Calculated properties

Task: estimate the PET-OMat-S (machine-learned potential) result for a neutral V$_\text{Hf}$ center in HfSiC$_2$ [P6$_3$mc] (32-site supercell, all Δμ = 0 relative to the elemental phases).
Answer: formation energy 7.40 eV

Q: What does DFT-PBEsol give for a neutral V$_\text{Cu}$ center in Ti$_2$CuAl [Pmmm] (32-site supercell, all Δμ = 0 relative to the elemental phases)?
A: The formation energy is 2.15 eV.

Task: estimate the DFT-r2SCAN result for a neutral V$_\text{N}$ center (site 1 of 3) in Sc$_5$InN$_6$ [P$\bar{3}$m1] (48-site supercell, all Δμ = 0 relative to the elemental phases).
Answer: formation energy 4.10 eV

Q: What does BLYP give for a neutral C interstitial in Au [Fm-3m] (27-atom cell, from the pure elements) (remark: doubtful: it includes the strain energy of another functional's geometry)?
A: The formation energy is 5.62 eV.

Task: estimate the DFT-PBE result for a neutral V$_\text{S}$ center (site 4 of 4) in ordered Hf$_{0.75}$Zr$_{0.25}$S$_2$ [C2/m] (24-site supercell, all Δμ = 0 relative to the elemental phases) (remark: doubtful: it includes the strain energy of another functional's geometry).
Answer: formation energy 3.47 eV

Q: What does MACE-MPA-0 (machine-learned potential) give for a neutral V$_\text{K}$ center in K$_2$TaNbO$_6$ [Fm$\bar{3}$m] (30-site supercell, all Δμ = 0 relative to the elemental phases)?
A: The formation energy is 3.59 eV.

Task: estimate the SevenNet-0 (machine-learned potential) result for a neutral V$_\text{Pd}$ center in Pd (27-site supercell, all Δμ = 0 relative to the elemental phases).
Answer: formation energy 0.95 eV
In experiments on Pd (fcc, Fm-3m), the vacancy formation energy is 1.85 eV.

Task: estimate the rev-vdW-DF2 result for a neutral Se vacancy in SiSe2 [Ibam] (48-atom cell, Si-rich) (remark: doubtful: it includes the strain energy of another functional's geometry).
Answer: formation energy 1.38 eV

Q: What does DFT-PBE give for a neutral Fe vacancy in marcasite-type FeP2 [Pnnm] (24-atom cell, P-rich)?
A: The formation energy is 1.95 eV.

Task: estimate the DFT (LDA) result for a neutral Li$_\text{i}$ center in ordered Sc$_{0.75}$In$_{0.25}$N [Pmmm] (32-site supercell, all Δμ = 0 relative to the elemental phases) (remark: doubtful: it includes the strain energy of another functional's geometry).
Answer: formation energy 1.76 eV

Task: estimate the DFT-r2SCAN result for a neutral Pt$_\text{Co}$ center (next to 8 Al, 1 Co and 1 Rh) in RhPtCo$_3$Al$_{10}$ [Pm] (30-site supercell, all Δμ = 0 relative to the elemental phases) (remark: doubtful: it includes the strain energy of another functional's geometry).
Answer: formation energy -0.92 eV

Q: What does WC give for a neutral V$_\text{Ni}$ center in L21 Ni$_2$ZnGe (32-site supercell, all Δμ = 0 relative to the elemental phases) (remark: doubtful: it includes the strain energy of another functional's geometry)?
A: The formation energy is 0.51 eV.

Task: estimate the PET-OMat-S+D3(BJ) (machine-learned potential) result for a neutral Se$_\text{S}$ center in HfSSe [P2$_1$/m] (24-site supercell, all Δμ = 0 relative to the elemental phases).
Answer: formation energy 0.55 eV

Q: What does DFT-r2SCAN give for a neutral Si$_\text{Ge}$ center in GeSi$_2$N$_4$ [I$\bar{4}$2d] (28-site supercell, all Δμ = 0 relative to the elemental phases) (remark: doubtful: it includes the strain energy of another functional's geometry)?
A: The formation energy is -2.34 eV.

Task: estimate the DFT-r2SCAN result for a neutral C$_\text{i}$ center in ZnAg$_3$ [P6$_3$/mmc] (zinc-rich, 24 atoms/cell) (remark: doubtful).
Answer: formation energy 3.12 eV

Q: What does PBE+D3(BJ) give for a neutral V$_\text{Mg}$ center in h-BN-type MgO (magnesium-rich, 32 atoms/cell) (remark: doubtful: it includes the strain energy of another functional's geometry)?
A: The formation energy is 9.01 eV.

Q: What does PET-OMat-S (machine-learned potential) give for a neutral V$_\text{S}$ center (site 1 of 6) in CdZn$_5$S$_6$ [P3m1] (36-site supercell, all Δμ = 0 relative to the elemental phases)?
A: The formation energy is 3.67 eV.

Task: estimate the PET-OMat-S (machine-learned potential) result for a neutral V$_\text{Si}$ center (site 6 of 7) in W$_3$MoGeSi$_7$ [Pm] (24-site supercell, all Δμ = 0 relative to the elemental phases).
Answer: formation energy 2.32 eV

Task: estimate the rVV10 result for a neutral Te$_\text{Sn}$ center in SnBiSbTe$_4$ [C2/m] (42-site supercell, all Δμ = 0 relative to the elemental phases).
Answer: formation energy 1.36 eV

Task: estimate the MACE-MPA-0 (machine-learned potential) result for a neutral Mo$_\text{i}$ center in Mo$_2$N [P6$_3$/mmc] (molybdenum-rich, 24 atoms/cell).
Answer: formation energy 9.44 eV

Task: estimate the DFT-PBE result for a neutral Mg$_\text{Li}$ center in Li$_2$MgAg$_4$Zn [R$\bar{3}$m] (32-site supercell, all Δμ = 0 relative to the elemental phases).
Answer: formation energy 0.08 eV

Q: What does optB86b-vdW give for a neutral V$_\text{Ru}$ center in cubic RuTe$_2$ (tellurium-rich, 24 atoms/cell) (remark: doubtful: it includes the strain energy of another functional's geometry)?
A: The formation energy is 1.19 eV.

Task: estimate the r2SCAN+rVV10 result for a neutral Y vacancy (site 2 of 2) in Sc4Y3N7 [C2/m] (42-atom cell, from the pure elements).
Answer: formation energy 9.23 eV

Task: estimate the PET-MAD-S 1.6 (machine-learned potential) result for a neutral Al-on-Cu antisite in CuAl3 [C2/m] (48-atom cell, Cu-rich).
Answer: formation energy 0.35 eV

Task: estimate the DFT-PBEsol result for a neutral V$_\text{Si}$ center in NiSi [Pmmn] (nickel-rich, 32 atoms/cell).
Answer: formation energy 0.39 eV

Task: estimate the DFT (LDA) result for a neutral Ga vacancy (site 2 of 2) in beta-Ga2Se3 [Cc] (30-atom cell, Se-rich) (remark: doubtful: it includes the strain energy of another functional's geometry).
Answer: formation energy 1.68 eV

Q: What does MACE-MPA-0 (machine-learned potential) give for a neutral V$_\text{O}$ center in α-Ga$_2$O$_3$ [R$\bar{3}$c] (gallium-rich, 40 atoms/cell)?
A: The formation energy is 1.53 eV.

Task: estimate the r2SCAN+rVV10 result for a neutral V$_\text{Nb}$ center in Ta$_2$NbSi$_6$ [C222] (36-site supercell, all Δμ = 0 relative to the elemental phases) (remark: doubtful: it includes the strain energy of another functional's geometry).
Answer: formation energy 4.18 eV

Q: What does MACE-MPA-0+D3(BJ) (machine-learned potential) give for a neutral V$_\text{O}$ center (3-fold site) in Mg$_2$SiO$_4$ [Pbam] (28-site supercell, all Δμ = 0 relative to the elemental phases)?
A: The formation energy is 7.61 eV.

Q: What does DFT-r2SCAN give for a neutral Ti$_\text{i}$ center in B27 TiSi (titanium-rich, 32 atoms/cell)?
A: The formation energy is 5.56 eV.

Q: What does DFT-r2SCAN give for a neutral V$_\text{Al}$ center in MgAl$_2$S$_2$Se$_2$ [I4$_1$md] (28-site supercell, all Δμ = 0 relative to the elemental phases) (remark: doubtful: it includes the strain energy of another functional's geometry)?
A: The formation energy is 5.86 eV.

Task: estimate the DFT-r2SCAN result for a neutral V$_\text{Pt}$ center in fluorite-type PtAl$_2$ (aluminum-rich, 48 atoms/cell).
Answer: formation energy 0.97 eV